Relaxed structures from a DFT study of CH2CO adsorbed on Ni/Si-terminated NiSi(010) (axes b < a < c)

They can include metastable forms and reference structures, such as a clean host or a free molecule. Learned potentials proposed many of the starting structures, and made any amorphous part.

A slab (C2H2Ni40OSi40), relaxed in rev-vdW-DF2 with the first 32 atoms held:
85
Lattice="11.2008 0 0 -5.6004 10.3126 0 0 0 22.5" pbc="T T F"
Ni 1.742 0.04 6
Ni 7.342 0.04 6
Si -0.473 0.931 6
Si 5.128 0.931 6
Ni 1.058 2.618 6
Ni 6.659 2.618 6
Si 3.273 3.509 6
Si 8.873 3.509 6
Ni 1.742 5.196 6
Ni 7.343 5.196 6
Si -0.473 6.087 6
Si 5.128 6.087 6
Ni 1.058 7.774 6
Ni 6.659 7.774 6
Si -2.328 8.666 6
Si 3.273 8.666 6
Si 2.328 1.647 7.682
Si 7.928 1.647 7.682
Ni -1.058 2.538 7.682
Ni 4.542 2.538 7.682
Si 0.473 4.225 7.682
Si 6.073 4.225 7.682
Ni -1.742 5.117 7.682
Ni 3.858 5.117 7.682
Si -3.273 6.803 7.682
Si 2.328 6.803 7.682
Ni -1.058 7.695 7.682
Ni 4.542 7.695 7.682
Si 0.473 9.382 7.682
Si 6.073 9.382 7.682
Ni -1.742 10.273 7.682
Ni 3.858 10.273 7.682
Si 5.137 0.95 9.327
Ni 1.041 2.626 9.342
Ni 6.662 2.624 9.34
Si 3.257 3.525 9.348
Si 8.865 3.519 9.348
Si -0.451 6.093 9.345
Si 5.135 6.076 9.348
Ni 6.646 7.785 9.33
Si -2.367 8.672 9.324
Si 3.274 8.686 9.345
Ni 1.726 0.049 9.367
Ni 7.356 0.048 9.364
Si -0.476 0.908 9.375
Ni 1.753 5.213 9.367
Ni 7.337 5.211 9.39
Ni 1.077 7.792 9.395
Si 7.954 1.619 11.035
Si 2.31 1.664 11.026
Ni -1.069 2.527 11.011
Ni 4.502 2.538 11.009
Si 0.447 4.215 11.023
Si 6.048 4.18 11.017
Ni -1.737 5.135 11.013
Ni -1.087 7.714 10.963
Ni 4.543 7.684 10.975
Si 0.407 9.43 10.998
Ni -1.755 10.306 10.969
Ni 3.887 5.128 11.078
Si 2.37 6.8 11.067
Si -3.273 6.861 11.054
Si 6.11 9.319 11.093
Ni 3.903 10.243 11.122
Ni 7.348 5.211 12.475
Ni 0.999 7.843 12.479
Ni 1.779 0.099 12.59
Ni 7.28 0.074 12.557
Ni 6.65 2.619 12.551
Ni 1.057 2.672 12.586
Si 8.782 3.474 12.633
Ni 1.719 5.223 12.558
Si -0.396 6.083 12.62
Si -0.356 0.938 12.665
Si 5.14 0.903 12.687
Si 3.186 3.486 12.671
Si 5.248 6.075 12.669
Si 3.143 8.648 12.681
Si -2.313 8.703 12.652
Ni 6.771 7.832 12.763
C 5.048 7.351 14.059
O 3.99 8.218 14.091
C 6.158 7.628 14.844
H 6.864 6.837 15.096
H 6.162 8.526 15.468

A slab (C2H2Ni40OSi40), relaxed in rev-vdW-DF2 with the first 32 atoms held:
85
Lattice="11.2008 0 0 -5.6004 10.3126 0 0 0 22.5" pbc="T T F"
Ni 1.742 0.04 6
Ni 7.342 0.04 6
Si -0.473 0.931 6
Si 5.128 0.931 6
Ni 1.058 2.618 6
Ni 6.659 2.618 6
Si 3.273 3.509 6
Si 8.873 3.509 6
Ni 1.742 5.196 6
Ni 7.343 5.196 6
Si -0.473 6.087 6
Si 5.128 6.087 6
Ni 1.058 7.774 6
Ni 6.659 7.774 6
Si -2.328 8.666 6
Si 3.273 8.666 6
Si 2.328 1.647 7.682
Si 7.928 1.647 7.682
Ni -1.058 2.538 7.682
Ni 4.542 2.538 7.682
Si 0.473 4.225 7.682
Si 6.073 4.225 7.682
Ni -1.742 5.117 7.682
Ni 3.858 5.117 7.682
Si -3.273 6.803 7.682
Si 2.328 6.803 7.682
Ni -1.058 7.695 7.682
Ni 4.542 7.695 7.682
Si 0.473 9.382 7.682
Si 6.073 9.382 7.682
Ni -1.742 10.273 7.682
Ni 3.858 10.273 7.682
Ni 1.744 0.051 9.348
Si 5.135 0.928 9.334
Ni 1.041 2.629 9.346
Ni 6.654 2.619 9.328
Si 3.247 3.51 9.334
Si 8.855 3.533 9.343
Si 5.156 6.073 9.326
Ni 6.662 7.787 9.341
Si -2.341 8.672 9.349
Si 3.262 8.68 9.336
Ni 7.349 0.045 9.366
Si -0.473 0.919 9.361
Ni 1.741 5.212 9.367
Ni 7.34 5.222 9.405
Si -0.473 6.109 9.366
Ni 1.067 7.791 9.404
Ni 4.558 7.672 10.935
Si 2.324 1.647 11.021
Si 7.936 1.633 11.031
Ni -1.087 2.549 10.989
Ni 4.517 2.509 10.991
Si 6.058 4.149 11.016
Si 0.434 4.227 11.02
Ni 3.89 5.098 11.005
Ni -1.096 7.727 11.05
Si 0.443 9.414 11.041
Si 6.073 9.372 11.027
Ni -1.737 10.289 11.018
Ni -1.747 5.157 11.053
Si 2.411 6.814 11.055
Si -3.306 6.867 11.101
Ni 3.889 10.254 11.075
Ni 1.744 5.217 12.524
Ni 7.315 5.209 12.51
Ni 1.11 7.844 12.518
Ni 1.71 0.116 12.569
Ni 7.351 0.066 12.583
Ni 6.664 2.623 12.586
Ni 1.048 2.664 12.555
Si 3.184 3.468 12.627
Si 5.205 6 12.641
Si -0.343 6.112 12.622
Si 5.2 0.896 12.694
Si -0.435 0.979 12.654
Si 8.79 3.482 12.652
Ni 6.575 7.888 12.727
Si -2.439 8.707 12.672
Si 3.284 8.661 12.734
C 4.578 7.836 13.935
O 4.344 6.451 14.05
C 5.643 8.366 14.649
H 5.731 9.442 14.792
H 6.161 7.721 15.365

A slab (C2H2Ni40OSi40), relaxed in rev-vdW-DF2 with the first 32 atoms held:
85
Lattice="11.2008 0 0 -5.6004 10.3126 0 0 0 22.5" pbc="T T F"
Ni 1.742 0.04 6
Ni 7.342 0.04 6
Si -0.473 0.931 6
Si 5.128 0.931 6
Ni 1.058 2.618 6
Ni 6.659 2.618 6
Si 3.273 3.509 6
Si 8.873 3.509 6
Ni 1.742 5.196 6
Ni 7.343 5.196 6
Si -0.473 6.087 6
Si 5.128 6.087 6
Ni 1.058 7.774 6
Ni 6.659 7.774 6
Si -2.328 8.666 6
Si 3.273 8.666 6
Si 2.328 1.647 7.682
Si 7.928 1.647 7.682
Ni -1.058 2.538 7.682
Ni 4.542 2.538 7.682
Si 0.473 4.225 7.682
Si 6.073 4.225 7.682
Ni -1.742 5.117 7.682
Ni 3.858 5.117 7.682
Si -3.273 6.803 7.682
Si 2.328 6.803 7.682
Ni -1.058 7.695 7.682
Ni 4.542 7.695 7.682
Si 0.473 9.382 7.682
Si 6.073 9.382 7.682
Ni -1.742 10.273 7.682
Ni 3.858 10.273 7.682
Ni 1.742 0.043 9.341
Ni 7.361 0.044 9.342
Si -0.461 0.942 9.345
Si 5.143 0.951 9.35
Si 8.854 3.511 9.346
Ni 1.758 5.202 9.332
Si -0.427 6.093 9.321
Si 5.13 6.109 9.343
Si -2.335 8.684 9.325
Ni 1.067 2.637 9.391
Ni 6.65 2.637 9.368
Si 3.27 3.494 9.351
Ni 7.328 5.21 9.395
Ni 1.079 7.787 9.366
Ni 6.647 7.787 9.362
Si 3.28 8.643 9.376
Si 2.348 1.601 11.023
Si 7.955 1.637 11.025
Ni -1.063 2.551 11.014
Ni -1.713 5.138 10.957
Ni 3.862 5.108 10.972
Si -3.21 6.852 10.999
Ni -1.046 7.724 10.964
Si 0.489 9.396 11.023
Si 6.046 9.353 11.033
Ni -1.702 10.274 11.012
Ni 3.871 10.264 11.007
Ni 4.51 2.55 11.089
Si 6.034 4.219 11.065
Si 0.471 4.28 11.056
Si 2.293 6.742 11.095
Ni 4.499 7.661 11.122
Ni 1.048 2.634 12.483
Ni 7.406 5.262 12.478
Ni 1.749 0.034 12.552
Ni 7.343 0.088 12.586
Si -0.384 0.893 12.635
Ni 6.684 2.645 12.558
Si 8.8 3.501 12.628
Si -0.496 6.132 12.647
Ni 1.023 7.836 12.589
Ni 6.72 7.812 12.561
Si 5.216 0.909 12.667
Si 3.145 3.501 12.675
Si 5.262 6.07 12.675
Si -2.336 8.633 12.695
Si 3.164 8.671 12.674
Ni 1.621 5.257 12.763
C 3.353 4.782 14.06
O 4.416 5.643 14.085
C 2.247 5.072 14.845
H 1.534 4.289 15.105
H 2.25 5.976 15.46

A slab (C2H2Ni40OSi40), relaxed in rev-vdW-DF2 with the first 32 atoms held:
85
Lattice="11.2008 0 0 -5.6004 10.3126 0 0 0 22.5" pbc="T T F"
Ni 1.742 0.04 6
Ni 7.342 0.04 6
Si -0.473 0.931 6
Si 5.128 0.931 6
Ni 1.058 2.618 6
Ni 6.659 2.618 6
Si 3.273 3.509 6
Si 8.873 3.509 6
Ni 1.742 5.196 6
Ni 7.343 5.196 6
Si -0.473 6.087 6
Si 5.128 6.087 6
Ni 1.058 7.774 6
Ni 6.659 7.774 6
Si -2.328 8.666 6
Si 3.273 8.666 6
Si 2.328 1.647 7.682
Si 7.928 1.647 7.682
Ni -1.058 2.538 7.682
Ni 4.542 2.538 7.682
Si 0.473 4.225 7.682
Si 6.073 4.225 7.682
Ni -1.742 5.117 7.682
Ni 3.858 5.117 7.682
Si -3.273 6.803 7.682
Si 2.328 6.803 7.682
Ni -1.058 7.695 7.682
Ni 4.542 7.695 7.682
Si 0.473 9.382 7.682
Si 6.073 9.382 7.682
Ni -1.742 10.273 7.682
Ni 3.858 10.273 7.682
Si 5.166 0.934 9.315
Ni 6.679 2.635 9.339
Si 3.24 3.518 9.305
Si 5.165 6.096 9.318
Si 3.261 8.668 9.341
Ni 1.732 0.044 9.378
Ni 7.354 0.044 9.365
Si -0.476 0.943 9.359
Ni 1.03 2.636 9.368
Si 8.901 3.519 9.388
Ni 1.725 5.211 9.35
Ni 7.366 5.217 9.369
Si -0.49 6.095 9.373
Ni 1.054 7.779 9.389
Ni 6.66 7.789 9.351
Si -2.35 8.65 9.35
Ni 4.544 2.547 10.942
Ni 3.877 5.1 10.931
Ni -1.722 10.274 10.943
Si 7.936 1.64 11.048
Si 2.393 1.692 10.972
Si 0.449 4.227 11.05
Si 6.081 4.201 10.998
Si 2.378 6.796 11.041
Ni 4.529 7.679 10.988
Si 0.42 9.375 11.021
Ni 3.881 10.273 11.023
Ni -1.091 2.537 11.139
Ni -1.74 5.145 11.091
Si -3.341 6.841 11.136
Ni -1.105 7.689 11.064
Si 6.063 9.344 11.056
Ni 1.838 0.121 12.445
Ni 7.278 0.071 12.528
Ni 1.126 2.654 12.542
Ni 1.121 7.832 12.546
Si 5.131 0.909 12.643
Ni 6.607 2.636 12.565
Ni 1.796 5.207 12.557
Ni 7.301 5.205 12.586
Si 5.198 6.001 12.555
Si -0.316 0.899 12.664
Si 3.275 3.465 12.669
Si 8.739 3.487 12.706
Si -0.321 6.094 12.665
Si -2.436 8.665 12.685
Si 3.264 8.721 12.703
Ni 6.532 7.88 12.803
O 10.429 0.121 14.131
C 4.625 9.085 14.053
C 5.435 8.255 14.798
H 5.123 7.232 15.009
H 6.155 8.704 15.486
